Computed values

gaseous Sn(SiMe3)Cl3, name: trichloro(trimethylsilyl)tin by binary-encounter-Bethe (BEB) theory on G0W0 levels//ωB97X-D3(BJ) (remark: not checked against measurements) -> total electron-impact ionization cross section at 12 eV 0.541 Å², total electron-impact ionization cross section at 15 eV 3.84 Å², total electron-impact ionization cross section at 20 eV 10.6 Å², total electron-impact ionization cross section at 30 eV 19.4 Å², total electron-impact ionization cross section at 50 eV 25.9 Å², total electron-impact ionization cross section at 70 eV 26.8 Å²
non-crystalline Ga-Zn oxide of metal composition Ga:Zn = 2:1, H atom (neighbours Ga at 1.63 Å (which has 3 O), Zn at 1.76 Å (4 O); nearest O at 2.52 and 2.69 Å) at interstitial H (charge -1; as H on metal; nearest metals Ga at 1.6 Å, Zn at 1.8 Å, Ga at 3.0 Å, Ga at 3.1 Å and Ga at 3.2 Å) by r2SCAN (remark: such values missed their lab check, which had only other elements; a learned potential made the glass; usually not the lowest form at this charge; includes a lasting rearrangement of the glass) -> quadrupole coupling C_Q of ²H 0.088 MHz, field-gradient asymmetry η 0.05
amorphous HfO2 on amorphous In3GaZn2O8, O atom (bonded to 1 H at 1.01 Å, 1 Zn at 1.99 Å and 2 In at 2.21 to 2.29 Å; bonded to the added H; 4.0 Å into the amorphous In3GaZn2O8 from the interface) at interstitial H (charge +1; 3.2 Å into the amorphous In3GaZn2O8 from the interface) in a stack by PBEsol ΔSCF on HSE06 geometries (remark: atoms' shifts narrowly missed their lab check; one small model of the interface) -> core-level O 1s binding-energy shift (relative to the same atom without the defect) 1.76 eV, initial-state part of the O 1s shift (relative to the same atom without the defect) 1.13 eV, final-state (screening) part of the O 1s shift (relative to the same atom without the defect) 0.63 eV
IrSi (#62), Mg interstitial (Mg_i) by optB86b-vdW on r2SCAN geometries (remark: not checked against measurements; it pushes an atom of Ir off its site) -> solution energy (against bulk Mg) 1.48 eV
MgO (#225), complex of a substitutional F impurity at the O site and the Mg vacancy (F_O–V_Mg), charge q = +1, electron spin 1, symmetry ≈ Cs by r2SCAN on HSE06 geometries (remark: HSE06, which gave the structure, may spread the hole too far) -> net spin on all the F atoms 0.00 electrons, net spin on all the Mg atoms -0.04 electrons, net spin on all the O atoms 2.04 electrons
single Co adatom on bare rutile TiO2(110), prior to any reaction with the substrate by PBEsol (remark: the same calculation in r2SCAN+rVV10 missed its lab check; an atom lies within the surface; depends on the slab's thickness) -> binding energy against the free atom (positive if bound) 4.08 eV
second transition state in the aqueous cleavage of the Si-Si bond of SiH2F-SiH3 (a cluster model of silicon) by HF2⁻ with NH4⁺, 3 further explicit waters, etchant at 1 mol/L, its parts already together, associative path; at this point: Si-Si breaks by B3LYP-D4/C-PCM -> Si-Si distance (bond to the leaving group) 3.175 Å, magnitude of the imaginary frequency 63 cm-1
rhombohedral LaAlO3 (R-3c), Bi on Al's site, in its lowest form at each charge by r2SCAN (remark: rough, as the host's stress is far from linear; not checked against measurements) -> relaxation volume (charge 0) 31.5 Å³, slope of the formation energy with tensile biaxial strain in the (001) plane (charge 0) -771 meV/%, slope of the formation energy with tensile strain under uniaxial stress along [100] (charge 0) -173 meV/%
3C-SiC (F-43m), Zn on Si's site, 3C polytype, charge -1, spin 1/2, about C3v symmetry, nucleus: Si with 4 C at 1.86 to 1.90 Å, 1.86 Å from the atom with the most spin, mean of 3 alike by HSE06 -> net spin on the atom (in its Voronoi cell) 0.004 electrons, net s spin on the atom (in its PAW sphere) -0.003 electrons, net p spin on the atom (in its PAW sphere) -0.006 electrons, net d spin on the atom (in its PAW sphere) 0.009 electrons
amorphous Al2O3 with an unpassivated surface, ligand transfer O* + TiF4 → O-TiF3* + F*, which hands F to a top Al atom (originally bonded to 3 O), periodic surface cell, 1.11 nm² in area by transition-state theory on rev-vdW-DF2//r2SCAN+rVV10 (remark: not checked against measurements; a higher saddle may lie on the way; one patch of a glass that a learned potential made) -> log10 of the rate constant of crossing the barrier in s⁻¹ (from the adsorbed state, 150 °C) 6.5, log10 of the rate constant of crossing the barrier in s⁻¹ (from the adsorbed state, 250 °C) 7.6, log10 of the rate constant of crossing the barrier in s⁻¹ (from the adsorbed state, 350 °C) 8.4
orthorhombic Sb2Se3 (Pnma), I on Se's site, on the 4c site with 3 Sb neighbours at a mean 2.76 Å by r2SCAN+rVV10 with HSE06 band edges (remark: a lower state may be missing; this method missed its lab check) -> transition level above valence band (+1/-1) 1.16 eV, transition level below conduction band (+1/-1) 0.25 eV
AlOs (#221), freestanding [100]-oriented nanowire, 0.48 nm in diameter,, 4-atom Al2Os2 repeat unit, axial transport at 300 K by PBEsol on rescaled r2SCAN geometries (remark: not checked against measurements) -> ballistic conductance 4.21 G₀, ballistic conductance per cross-sectional area 1.82 ×10¹⁵ S/m², ratio to the bulk's ballistic conductance per area 1.44, ratio to the bulk's conductivity (at the same constant relaxation time) 1.04